DFT results

α-Ge, indium–vacancy pair (In<sub>Ge</sub>–V<sub>Ge</sub>), at the experimental lattice parameters, charge state -1
functional: r²SCAN
remark: such values missed their lab check; the ground state's spin is unsure; one k-point can split like atoms by about 0.3 eV
ΔE<sub>B</sub>(Ge 2p) relative to the perfect crystal (initial state, mean of 2 atoms 2.8 Å from the defect centre): -0.65 eV
ΔE<sub>B</sub>(Ge 2p) relative to the perfect crystal (initial state, mean of 4 atoms 2.9 Å from the defect centre): -0.26 eV
initial-state Ge 2p core-level binding-energy shift relative to the perfect crystal, averaged over 4 atoms 4.2 Å from the defect center (3rd highest value among 3 site types at that distance): -0.42 eV
Ge 2p binding-energy shift from the defect-free crystal in the initial-state approximation (average of 2 atoms 4.2 Å from the defect center, 2nd highest shift of 3 distinct groups at that distance): -0.36 eV
Ge 2p E<sub>B</sub>(defective) − E<sub>B</sub>(pristine), initial state only, 3-atom average for the highest-valued of 3 kinds of site at 4.2 Å from the defect centre: -0.28 eV
average initial-state Ge 2p core-level shift (CLS, binding-energy scale) from pristine bulk for 2 atoms in the shell 4.9 Å from the defect center, lower in value of the shell's 2 environments: -0.21 eV

argutite (GeO<sub>2</sub>), antimony at the germanium position adjacent to a vacancy on the germanium sublattice (Sb<sub>Ge</sub>–V<sub>Ge</sub>), in the q = -3 charge state
functional: r²SCAN
remark: such values missed their lab check
Ge 2p XPS binding energy shift from the pristine host (initial-state approximation, one atom 4.0 Å away from the defect center): -1.62 eV
ΔE<sub>B</sub>(Ge 2p) relative to the perfect crystal (initial state, mean of 2 atoms 4.1 Å from the defect centre): -1.19 eV
Ge 2p XPS binding energy shift from the pristine host (initial-state approximation, one atom 4.4 Å away from the defect center): -0.44 eV